DD-RSH-CAM, as a correction to r²SCAN+rVV10 run on (111) Ag2CdSnSeS3 surface [Cm, #8] (remark: a learned potential puts a cut that couldn't be used 0.15 J/m² lower) finished: DD-RSH-CAM ionization potential = 6.35 eV, DD-RSH-CAM electron affinity = 4.86 eV
DFT (r2SCAN) run on (001) Sc2Mg3Co surface [P4/mmm, #123] (remark: on the first side of (001), C next to Mg, H to Sc) finished: dissociative chemisorption energy of CH4 with fragments on neighbouring sites at the r²SCAN level = 0.40 eV
DFT (r2SCAN) run on InGa7As8 [F-43m] finished: shear modulus G = 44 GPa, Young's modulus of elasticity = 109 GPa
DFT (r2SCAN) run on Sc3VO6 [Ia-3, #206] finished: weighted surface energy of the Wulff shape = 1.131 J m⁻², Wulff area ratio A_{hkl}/A_total for the dominant form = 99 %, ECS flatness = 1, elongation of the Wulff polyhedron = 1, Wulff shape sphericity Ψ = 0.85, nanoparticle formation energy (size 5 nm) = -3.421 eV atom⁻¹